Calculated properties

According to r2SCAN+rVV10 with HSE06 band edges, carbon on the phosphorus site in orthorhombic silicon diphosphide [Pbam] (Wyckoff site 4h, x = 0.04, y = 0.88, z = 0.5) has a ZPL of the conduction-band-to-defect transition (initial charge state 0) of 1.17 eV, a lattice reorganization energy λ (e⁻ capture, initial q = 0) of 0.22 eV, a mean phonon energy of the q → q − 1 electron-capture transition with q = 0 of 51 meV, a lower limit on the Huang–Rhys factor for electron capture by a center of charge 0 of 4.4, a classical barrier for nonradiative electron capture in the 0 charge state of 1.02 eV and an emission maximum assuming radiative electron capture by a center of charge 0 of 0.95 eV.
At the hybrid DFT (HSE06) level, bromine on the tellurium site in monoclinic gallium monotelluride [C2/m] (lattice site 4i, frac. coords [0.04, 0, 0.33]) shows a trap level E$_{t}$ − E$_{v}$ (−/+) of 1.17 eV and a trap depth E$_{c}$ − E$_{t}$ (−/+) of 0.51 eV.
At the r2SCAN with HSE06 band edges level, a sodium monovacancy in rhombohedral sodium metathioborate [R$\bar{3}$c] (in the growth limit that most favours this defect) (remark: further charges may be stable) shows a defect formation energy E^f for a mid-gap Fermi level of 0.09 eV.
According to r2SCAN+rVV10 with HSE06 band edges, antimony on the germanium site in stannite Cu$_{2}$CdGeTe$_{4}$ has a number of unpaired electrons per defect of charge +1 of 0.00 and a number of unpaired electrons per defect of charge 0 of 1.
According to hybrid DFT (HSE06), the monoclinic Ag$_{3}$Rh(PO$_{4}$)$_{2}$(001) surface [C2/m] (top layer half a layer of Ag, then O, from the bulk band edges) has an ionisation energy of 6.08 eV.
According to DFT (r2SCAN), the hexagonal Na$_{6}$CoS$_{4}$(11$\bar{2}$0) surface [P6$_{3}$mc] (top layer Na (out of NaS), then S (out of NaS), Na, Na$_{2}$CoS$_{2}$, Na, NaS, NaS and Na) has a γ$_{surf}$ of 0.43 J m⁻².
According to DFT (r2SCAN), the (001) surface of Pt5SnSi [P4/mmm] (ending in half a plane of PtSn over 2 Pt) has an outward displacement of the outermost Pt atoms relative to the slab centre of -0.18 angstrom and an outward displacement of the outermost Sn atoms relative to the slab centre of -0.19 angstrom.
At the DFT (r2SCAN) level, the tetragonal Li$_{2}$SrGeS$_{4}$(100) surface [I$\bar{4}$2m] (top layer 2 S, then Li$_{2}$SrGe) shows an outward displacement of the outermost S atoms relative to the slab centre of 0.09 angstrom.
At the DFT (r2SCAN) level, a dilute Al solute in hexagonal MgNi$_{3}$B$_{2}$ [P6$_{4}$22] (remark: it replaces Mg; with a chemical potential of -0.94 eV for the replaced atom) shows a solution enthalpy referenced to the pure solute element of -0.68 eV.
At the hybrid DFT (HSE06) level, Al on Ge's site next to Ga on Ge's site in rutile GeO2 [P42/mnm] (remark: the host may rearrange around Al_Ge–Ga_Ge(+1)) shows a pair binding energy ($\mathrm{Al_{Ge}}^{×}$ + $\mathrm{Ga_{Ge}}^{×}$ + h⁺ → ($\mathrm{Al_{Ge}}$-$\mathrm{Ga_{Ge}}$)$^{•}$, > 0 is attractive) of 0.28 eV.
At the hybrid DFT (HSE06) level, a tin monovacancy in γ-tritin tetranitride (Wyckoff position 16d at (0.5, 0.5, 0.5)) shows a trap level E$_{t}$ − E$_{v}$ (0/+) of 1.55 eV and a trap depth E$_{c}$ − E$_{t}$ (0/+) of 0.08 eV.
At the r2SCAN+rVV10 with HSE06 band edges level, a potassium monovacancy in rhombohedral KNdS$_{2}$ [R$\bar{3}$m] (in the growth limit that most favours this defect) (remark: further charges may be stable) shows an E$_{f}$(q = +1, E$_{F}$ = E$_{VBM}$) of 1.44 eV and an E$_{f}$(q = -1, E$_{F}$ = E$_{VBM}$) of 2.26 eV.
According to r2SCAN+rVV10, the caesium silver antimony chloride double perovskite(110) surface [Fm$\bar{3}$m] (top layer half a layer of Cl, then Cs$_{2}$AgSbCl$_{2}$, from the bulk band edges) has an electron affinity of 3.78 eV.
At the r2SCAN with HSE06 band edges level, antimony on the tellurium site in trigonal BiGaTeO$_{6}$ [P312] (in the growth limit that most favours this defect) shows a defect formation energy E^f for a mid-gap Fermi level of -0.01 eV.
At the r2SCAN with HSE06 band edges level, interstitial O in GeSi3O8 [P3221] shows a zero-phonon line energy E$_{ZPL}$ for capture of a hole by the defect with charge -1 of 3.65 eV, a reorganization energy for hole capture by the q = -1 defect of 2.47 eV, a mean phonon energy ħω for hole capture at q = -1 of 34 meV, a S (Huang–Rhys, lower bound) for h⁺ capture at q = -1 of 73.4, a classical hole capture barrier from the configuration coordinate diagram (initial charge -1) of 0.14 eV and an emission maximum assuming radiative hole capture by a center of charge -1 of 1.18 eV.
According to r2SCAN+rVV10, the triclinic C$_{14}$H$_{18}$O$_{12}$S$_{2}$Zn(021) surface [P$\bar{1}$] (top layer H (out of C$_{2}$HO$_{3}$), then H (out of 3 H), O, 3 H, 2 H (out of 3 H), C$_{2}$O$_{3}$ (out of C$_{2}$HO$_{3}$) and C$_{2}$HO) has a γ$_{surf}$ of 0.23 J m⁻².
At the DFT (r2SCAN) level, the hexagonal Y$_{3}$CoAlS$_{7}$(10$\bar{1}$0) surface [P6$_{3}$] (top layer half a layer of Co, then S, S, S, Y, Y, S, AlS, Y, S, S, S, S, Y, AlS, S, Y, Y, S, S, S and 2 Co) shows an outward displacement of the outermost Co atoms relative to the slab centre of -0.67 angstrom.
According to CCSD(T) embedded in RPA+, interstitial chlorine ($\mathrm{Cl_{i}}$) diffusion in zinc-blende boron monoarsenide (q=+1) (remark: The region's orbitals weren't clearly set apart from the rest in both structures, so the two regions may not be alike; The program warned of embedding_orbital_count_uncertain; this method missed its lab check) has a three-dimensional diffusion barrier of 1.58 eV.
According to DFT (r2SCAN), a random alloy of Cd$_{0.25}$Fe$_{0.75}$Pt [P4/mmm] has a formation energy per atom of -0.30 eV per atom.
According to r2SCAN with HSE06 band edges, a germanium-on-titanium antisite in monoclinic TiGeO$_{4}$ [P2$_{1}$/c] (in the growth limit that most favours this defect) (remark: Its formation energy is below zero at every Fermi level, so either the crystal takes up this defect in bulk, or a competing phase that would limit it isn't listed) has a defect formation energy E^f for a mid-gap Fermi level of -0.30 eV.
At the r2SCAN+rVV10 level, the orthorhombic caesium thiocyanate(010) surface [Pnma] (top layer CsSCN, then CsSCN, from the bulk band edges) shows an electron affinity of 0.87 eV.
According to hybrid DFT (HSE06), the (10-1) surface of BaYAgSe3 [P21/m] (ending in Ba over Se, from the bulk band edges) has an ionisation energy of 3.19 eV.
According to DFT (r2SCAN), the orthorhombic ZrBi(001) surface [Cmcm] (top layer Bi, then Zr) has a vacuum work function of 4.49 eV.
According to r2SCAN+rVV10, a dilute Hf solute in PrAs [Fm-3m] (remark: it replaces Pr; with a chemical potential of -3.55 eV for the replaced atom) has a solution enthalpy referenced to the pure solute element of -2.09 eV.